Calculated properties

Q: What does r2SCAN+U+rVV10 give for trigonal F4 Fe1 Nb1 O2 (P3m1, no. 156)?
A: The ΔHf is -2.84 eV per atom.

Task: estimate the r2SCAN+U result for SrFe5OsO11 (Pnma).
Answer: ΔHf -1.81 eV per atom

Q: What does r2SCAN+U give for triclinic C4 Ca1 Fe2 O12 (P-1, no. 2)?
A: The ΔHf is -1.80 eV per atom.

Task: estimate the DFT-r2SCAN result for KAl2SbO6 (C2/m) (no spin).
Answer: ΔHf -2.48 eV per atom

Task: estimate the r2SCAN+rVV10 result for monoclinic Ge3 Pb1 Rb8 S12 (Cm, no. 8).
Answer: ΔHf -1.06 eV per atom

Q: What does DFT-r2SCAN give for orthorhombic C1 Y9 (C2221, no. 20)?
A: The ΔHf is -0.10 eV per atom.

Task: estimate the optB86b-vdW result for hexagonal Ag2 Ti1 (P6/mmm, no. 191).
Answer: ΔHf 0.06 eV per atom

Q: What does DFT-r2SCAN give for triclinic CsK4BaMg8Ga8(NO)F48·2H2O (P1, no. 1)?
A: The ΔHf is -3.06 eV per atom.

Q: What does r2SCAN+rVV10 give for orthorhombic magnesium telluride (Pnnm, no. 58)?
A: The ΔHf is -0.99 eV per atom.
When MgTe (phase not stated) is measured, the formation enthalpy is -50 kcal/mol (298 K).

Task: estimate the DFT-r2SCAN result for TiGe5 (P21/m).
Answer: ΔHf -0.13 eV per atom

Task: estimate the DFT-r2SCAN result for orthorhombic Al1 Fe1 Ti1 (Cmcm, no. 63).
Answer: ΔHf -0.34 eV per atom

Q: What does DFT-r2SCAN give for EuPtTiTe5 (Cmmm)?
A: The ΔHf is -0.66 eV per atom.

Task: estimate the r2SCAN+rVV10 result for monoclinic O6 Sn1 Ti1 Y2 (P21/m, no. 11).
Answer: ΔHf -3.30 eV per atom

Q: What does DFT-r2SCAN give for monoclinic Be2 Cu2 O5 (Pm, no. 6)?
A: The ΔHf is -1.61 eV per atom.

Task: estimate the DFT-r2SCAN result for orthorhombic Co1 Ge1 Rh1 (Cmcm, no. 63).
Answer: ΔHf -0.26 eV per atom

Task: estimate the r2SCAN+rVV10 result for monoclinic Au1 Cu1 Fe2 P2 (Pm, no. 6).
Answer: ΔHf -0.17 eV per atom

Q: What does DFT-r2SCAN give for hexagonal Cr1 Si1 Zr1 (P-62m, no. 189) (without spin polarization)?
A: The ΔHf is -0.45 eV per atom.

Q: What does DFT-r2SCAN give for monoclinic B1 Ba1 O4 Y1 (C2/m, no. 12)?
A: The ΔHf is -3.26 eV per atom.

Q: What does r2SCAN+rVV10 give for monoclinic Mg1 Se6 Ti3 (C2/m, no. 12)?
A: The ΔHf is -1.35 eV per atom.

Task: estimate the DFT-r2SCAN result for Ba2SrNb2As4 (C2/m).
Answer: ΔHf -1.03 eV per atom

Q: What does DFT-r2SCAN give for antifluorite dimagnesium silicide?
A: The ΔHf is -0.20 eV per atom.
Measurements on Mg2Si (Fm-3m) find a formation enthalpy of -63.59 kJ/mol (cubic).

Task: estimate the r2SCAN+rVV10 result for monoclinic C1 O3 Ti3 (C2/m, no. 12).
Answer: ΔHf -2.59 eV per atom

Task: estimate the r2SCAN+rVV10 result for NbAsO3 (Immm).
Answer: ΔHf -2.07 eV per atom

Q: What does r2SCAN+rVV10 give for monoclinic In1 Rh1 Sb2 (P21/c, no. 14)?
A: The ΔHf is -0.37 eV per atom.